{"formula": "monoclinic Ba2SnTe3", "sg": "C2/c", "case": "(001)-oriented surface, slab thickness = 18.1 Å", "xc": "r2SCAN+SOC", "remark": "doubtful: it includes the strain energy of another functional's geometry", "surface energy [J/m²]": 0.30}
{"formula": "pyrite-type GeN2", "sg": "Pa-3", "case": "(110) surface, 8.3 Å film", "xc": "DFT-r2SCAN", "surface energy [J/m²]": 2.71}
{"formula": "orthorhombic Ga5NiSc6", "sg": "Cmmm", "case": "(010)-oriented surface, slab thickness = 6.9 Å", "xc": "DFT (LDA)", "remark": "doubtful: it includes the strain energy of another functional's geometry", "surface energy [J/m²]": 1.46}
{"formula": "tetragonal AgLiO4S", "sg": "I-4", "case": "(100)-oriented surface, slab thickness = 12.7 Å", "xc": "WC", "remark": "doubtful: it includes the strain energy of another functional's geometry", "surface energy [J/m²]": 0.39}
{"formula": "tetragonal SbSiV", "sg": "P4/nmm", "case": "(100)-oriented surface, slab thickness = 8.8 Å", "xc": "DFT (LDA)", "remark": "doubtful: it includes the strain energy of another functional's geometry", "surface energy [J/m²]": 1.94}
{"formula": "CoPt2Cu", "sg": "R-3m", "case": "(11-20) surface, 13.4 Å film", "xc": "DFT-r2SCAN", "surface energy [J/m²]": 2.02}
{"formula": "hexagonal AuScSi", "sg": "P-6m2", "case": "(11-20)-oriented surface, slab thickness = 8.4 Å", "xc": "DFT (LDA)", "remark": "doubtful: it includes the strain energy of another functional's geometry", "surface energy [J/m²]": 1.83}
{"formula": "CuPS", "sg": "Pnma", "case": "(010) surface, 3.5 Å film", "xc": "DFT-PBEsol", "surface energy [J/m²]": 0.46}
{"formula": "tetragonal P2Ru4Y", "sg": "P42/mnm", "case": "(001)-oriented surface, slab thickness = 7.5 Å", "xc": "DFT-PBEsol", "surface energy [J/m²]": 2.52}
{"formula": "tetragonal BaIrNiSi2", "sg": "I-4m2", "case": "(100)-oriented surface, slab thickness = 8.0 Å", "xc": "DFT (LDA)", "remark": "doubtful: it includes the strain energy of another functional's geometry", "surface energy [J/m²]": 1.21}
{"formula": "NbRuP", "sg": "Pnma", "case": "(010) surface, 7.4 Å film", "xc": "r2SCAN+SOC", "remark": "doubtful: it includes the strain energy of another functional's geometry", "surface energy [J/m²]": 2.71}
{"formula": "ZrAuZn2", "sg": "Fm-3m", "case": "(110) surface, 9.0 Å film", "xc": "optB88-vdW", "remark": "doubtful: it includes the strain energy of another functional's geometry", "surface energy [J/m²]": 1.05}
{"formula": "YTi2Ga2", "sg": "I4/mmm", "case": "(100) surface, 8.0 Å film", "xc": "DFT-PBEsol", "surface energy [J/m²]": 1.78}
{"formula": "tetragonal BRu", "sg": "I41md", "case": "(110)-oriented surface, slab thickness = 4.0 Å", "xc": "DFT-HSE06", "remark": "doubtful: it includes the strain energy of another functional's geometry", "surface energy [J/m²]": 3.40}
{"formula": "tetragonal AgAlAu2", "sg": "P4/mmm", "case": "(110)-oriented surface, slab thickness = 8.7 Å", "xc": "DFT-r2SCAN", "surface energy [J/m²]": 0.96}
{"formula": "MoGeSi", "sg": "P4/mmm", "case": "(110) surface, 4.6 Å film", "xc": "PET-OMat-S (machine-learned potential)", "surface energy [J/m²]": 1.65}